Task: estimate the HSE06 on r2SCAN geometries result for InAs (indium(III) arsenide) [F-43m, No. 216] (in shear on (110) along [1-10], other stresses relaxed) (remark: on a coarse k-mesh that may miss the band edges).
Answer: E_g at the highest stress reached with r2SCAN 0.00 eV

Q: What does ωB97M(2) with measured sublimation enthalpies and rev-vdW-DF2's formation energy of the solid give for the overall reaction 5 Mo(C6H6)2(g) + 6 SiH3Cl(g) → Mo5Si3(s) + 10 C6H6(g) + 3 SiCl2(g) + 9 H2(g) (remark: the same calculation in ωB97M-V missed its lab check)?
A: The change in enthalpy on reaction, ΔH, at 298 K is -5.65 eV.

Task: estimate the r2SCAN result for a single O atom inserted into amorphous W50Si20N30 (in one cell, at the highest saddle of the easiest endless path, with nearby atoms Si 1.67, W 2.08, W 2.09, W 2.58 Å away) (remark: a learned potential made the glass).
Answer: Bader charge on O -1.55 e, rough estimate of the partial volume of oxygen 9.2 Å³ and max. host atom displacement (N moves most) 0.26 Å

Task: estimate the PBE0-D3(BJ)/SMD//B3LYP-D4 result for the rupture of the Zr–O linkage of Zr(OSiH3)2(OH)–OSiH3 (a molecular model of zirconium silicate) on reaction with HCl in water (3 further explicit waters, etchant at 1 mol/L, its parts already together, a path on which the metal first binds the new group) (remark: this method missed its lab check; B3LYP-D4 and ωB97M-V disagree, so the saddle may be misplaced; the metal has fewer neighbors than in many solids, so may react far more easily than its film; the metal may hold too few waters; ωB97M-V's barriers on metals are below measured ones; forms with a further bridge, which can be much lower, were left out).
Answer: effective activation Gibbs energy at 25 °C (maximum rise above the lowest preceding minimum, reactants included) 64.7 kJ/mol and log10 of the per-bond transition state theory rate in s⁻¹ at 25 °C with 1 M preformed etchant complex 1.4

Q: What does HSE06 give for Ru on Zr's site in monoclinic ZrO2 [P21/c] (charge +2, spin 1, about C1 symmetry, nucleus: O with 1 Ru at 1.90 Å and 2 Zr at 2.21 to 2.22 Å, 1.9 Å from the atom with the most spin) (remark: the ground state is unsure)?
A: The ¹⁷O principal hyperfine coupling constant (smallest in magnitude) is -1.22 MHz, the ¹⁷O principal hyperfine coupling constant (middle by magnitude) is 12.1 MHz, the principal component of A(¹⁷O) with the largest absolute value is -36.4 MHz and the core contribution to the ¹⁷O Fermi contact term is 14.6 MHz.

Task: estimate the r2SCAN+rVV10 result for the initially bare bixbyite Y2O3(111) surface after replacement of 3.1 O/nm² with Br (2 Br per O replaced) (1.94 nm² cell) (remark: a rebuilt layer, which a real surface needn't reach).
Answer: change in vacuum level on surface modification, aligned to the potential in the slab interior 1.61 eV

Q: What does HSE06 give for Y on Hf's site next to interstitial H in HfSiO4 [I41/amd] (charge -1, spin 1/2, about C1 symmetry, nucleus: Si with 4 O at 1.62 to 1.65 Å, 1.87 Å from the atom with the most spin) (remark: this charge is never the stable one; the isotropic part lacks core polarization)?
A: The ²⁹Si A-tensor principal component of least magnitude is 24.6 MHz, the ²⁹Si hyperfine parameter A_2 (principal values ordered by magnitude) is 29.5 MHz and the largest-magnitude principal value of the ²⁹Si hyperfine tensor is 30.0 MHz.

Task: estimate the binary-encounter-Bethe (BEB) theory on Hartree-Fock orbitals with an ωB97M-V threshold result for gaseous Te(NEt2)(OH) (name: (diethylamido)(hydroxo)tellurium) (remark: this method missed its lab check).
Answer: maximum of the total ionization cross section σ_ion(E) for electron collisions 19.1 Å²

Q: What does PBE0-D3(BJ)//ωB97X-D3(BJ) give for the gas-phase dissociative ionization e⁻ + MgCpPh → MgCp⁺ + Ph + 2 e⁻ (remark: not checked against measurements)?
A: The thermochemical threshold E_th(0 K) is 9.61 eV.

Task: estimate the r2SCAN with HSE06 band edges result for a Sc atom occupying a B lattice site in cubic boron monoarsenide.
Answer: minimum stable charge q_min 0.00 e

Q: What does r2SCAN with semicore states give for an O atom (bonded to 3 In at 2.05 to 2.11 Å) in a-In–Ga–Zn–O with cation ratio In:Ga:Zn = 3:1:1 (defect-free, quenched sample 7) (remark: such values missed their lab check; a learned potential made the glass)?
A: The C_Q (e²qQ/h) of ¹⁷O is 5.76 MHz.

Q: What does r2SCAN+rVV10 give for the band of the bend of SH bonded to three Mo (the higher in wavenumber of 2 such; one mode per cell) at the reacting site after the step H2S → SH* + H* (H2S dissociates at a bond to H) on Mo(110) with 0.5 ML O in threefold hollows, (2×1) (1.1 nm² cell) (remark: not checked against measurements; the product may have lower forms)?
A: The absolute IR intensity A per cell (E-field perpendicular to the surface) is 7.8 km/mol.